First-principles data

Within HSE, CdZn4Se2Te3 [R3m] (+2% uniaxial strain along [1-100]) is found to have a cell volume per atom of 28.0 A^3/atom.